{"compound": "Cu2GeSe2Te", "space_group": "Imm2", "system": "(010) surface, 11.9 Å film", "method": "WC", "DOS near EF (about ±0.2 eV) [states/eV per atom]": 0.072}
{"compound": "rubidium ozonide (RbO3)", "space_group": "No. 14", "system": "(010) slab, slab thickness = 11.3 Å", "method": "PBEsol", "electron affinity (EA) [eV]": 3.8}
{"compound": "Mn2ZnC", "space_group": "R-3m", "system": "(11-20) surface, 7.0 Å film", "method": "HISS", "net magnetization [μB per atom]": 1.6}
{"compound": "MgI2", "space_group": "R-3m", "system": "sheet, 2 layers", "method": "HSE06+D3", "calculated direct band gap [eV]": 4.956, "orientationally averaged effective hole mass (harmonic average) [m0]": 0.670}
{"compound": "Sc6InN7", "space_group": "No. 148", "system": "neutral oxygen interstitial, vs. pure elements, 28 atoms/cell", "method": "r²SCAN", "E_f [eV]": 1.0}
{"compound": "Mo3S5Se", "space_group": "No. 156", "method": "HSE06", "calculated largest gap near EF [eV]": 1.026, "calculated highest occupied to lowest unoccupied eigenvalue gap [eV]": 1.026}
{"compound": "SrInAlGe2", "space_group": "P3m1", "system": "(11-20) surface, 6.5 Å film", "method": "HSE06", "electron affinity (EA) [eV]": 3.9}
{"compound": "Mg2ScPd2", "space_group": "No. 164", "system": "(0001) slab, slab thickness = 11.0 Å", "method": "rev-vdW-DF2", "remark": "doubtful", "DOS near EF (about ±0.2 eV) [states/eV per atom]": 0.571}
{"compound": "Sr3MoO6", "space_group": "R-3", "system": "neutral Sr interstitial, 40-atom cell", "method": "HSE06", "maximum atomic displacement in the host lattice [Å]": 0.932}
{"compound": "Ni2AgAl3", "space_group": "No. 123", "system": "(110) slab, slab thickness = 10.2 Å", "method": "LDA", "remark": "doubtful: it includes the strain energy of another functional's geometry", "surface energy γ [J/m²]": 1.8}
{"compound": "ZrIrCo4", "space_group": "No. 216", "system": "substitutional nickel on the cobalt site, 1 in every 16 substituted", "method": "PBEsol", "a-axis lattice constant [Å]": 6.691, "mean distance between the dopant and its 6 nearest neighbours [Å]": 2.380, "relative change in volume per atom [%]": -0.038}
{"compound": "CrHfCN", "space_group": "P4/mmm", "system": "Pb substituting for Hf, 1 in 8", "method": "N12", "DOS near EF (about ±0.4 eV) [states/eV per atom]": 0.324, "net spin magnetic moment per cell [Bohr magnetons]": 0.000, "maximum spin magnetic moment on a single atom [Bohr magnetons]": 2.362}